Computed values

Sc5ZrIn4 [P4/mmm, no. 123], (101) face, t_film = 9.7 Å / DFT-LDA / near-Fermi-level density of states (DOS, window half-width ≈ 0.2 eV): 1.157 states/eV per atom
Nb2Ru, (001)-oriented film, about 10 Å thick, with vanadium in place of the outermost niobium / GGA-PBEsol / near-Fermi-level density of states (DOS, window half-width ≈ 0.2 eV): 1.169 states/eV per atom / degree of spin polarisation around EF: 24.53 % / largest local spin magnetic moment μ_spin: 1.833 μ_B
Ta2MoCo9 [P-3m1, no. 164], (0001) face, t_film = 18.6 Å / GGA-PBEsol / near-Fermi-level density of states (DOS, window half-width ≈ 0.2 eV): 1.160 states/eV per atom
AgIn5Sb [I4mm, no. 107] / HSE / near-Fermi-level density of states (DOS, window half-width ≈ 0.2 eV): 0.423 states/eV per atom
Al2Cu [P21/m, no. 11], (010) face, t_film = 8.4 Å / BEEF-vdW (remark: doubtful) / near-Fermi-level density of states (DOS, window half-width ≈ 0.2 eV): 0.292 states/eV per atom
Y4AuAl3 [P4/mmm, no. 123] / rev-vdW-DF2 / near-Fermi-level density of states (DOS, window half-width ≈ 0.2 eV): 0.686 states/eV per atom
CaPd2InGa, (100)-oriented film, around 9 Å in thickness, indices relative to the ordered structure's axes, outermost Ga exchanged for Si / HSE / near-Fermi-level density of states (DOS, window half-width ≈ 0.2 eV): 0.393 states/eV per atom
SrCoSi [P4/nmm, no. 129], (100) face, t_film = 7.7 Å / mBEEF / near-Fermi-level density of states (DOS, window half-width ≈ 0.2 eV): 0.857 states/eV per atom
YAuAgIn [F-43m, no. 216], (110) face, t_film = 4.9 Å / TM / near-Fermi-level density of states (DOS, window half-width ≈ 0.2 eV): 0.579 states/eV per atom
Pd5Ag3 [Fmmm, no. 69], (110) face, t_film = 4.5 Å / r²SCAN / near-Fermi-level density of states (DOS, window half-width ≈ 0.2 eV): 0.778 states/eV per atom
CoAgAl [I4mm, no. 107], (110) face, t_film = 8.2 Å / r²SCAN+rVV10 / near-Fermi-level density of states (DOS, window half-width ≈ 0.2 eV): 0.637 states/eV per atom
GaSnTe [R-3m], sheet, 2 layers / vdW-DF3-opt1 / near-Fermi-level density of states (DOS, window half-width ≈ 0.2 eV): 0.135 states/eV per atom
Mg4HfAg5 [P4/mmm, no. 123], (101) face, t_film = 9.4 Å / WC / near-Fermi-level density of states (DOS, window half-width ≈ 0.2 eV): 0.483 states/eV per atom
Pd8Al2Sb [C2/m, no. 12], (100) face, t_film = 19.8 Å / HSE03 / near-Fermi-level density of states (DOS, window half-width ≈ 0.2 eV): 0.346 states/eV per atom
SrCa2Zn3 [P4/mmm], (110) surface, 10.4 Å film / r²SCAN+rVV10 / near-Fermi-level density of states (DOS, window half-width ≈ 0.2 eV): 0.844 states/eV per atom
BaAu3Ge [I4mm] / v2-sregTM / near-Fermi-level density of states (DOS, window half-width ≈ 0.2 eV): 0.431 states/eV per atom